compound	case	method	remark	result
fluorinated monoclinic HfO$_2$($\bar{1}$11) surface (18.3 F/nm²)	C atom (bonded to 3 H and Si; one of 3 alike) of intact adsorbed SiHMe3, coverage = 0.76/nm2	PBEsol ΔSCF on r²SCAN+rVV10 geometries	not checked against measurements; the surface is metastable, as it has a lower form; a bond of the surface opens	core-level C 1s binding-energy shift (relative to C bonded to 3 H and Si in gaseous SiHMe3) -0.16 eV
(101) surface of α-cristobalite SiO$_2$ with a single-silanol density of 4.9 nm⁻²	C atom (bonded to 2 H, C and Al; C-C 1.54 Å, C-Al 1.95 Å) of intact adsorbed AlEt2Cl, coverage = 0.61/nm2	HSE06 ΔSCF on r²SCAN+rVV10 geometries	not checked against measurements	core-level C 1s binding-energy shift (relative to C bonded to 2 H, C and Al in gaseous AlEt2Cl) -1.14 eV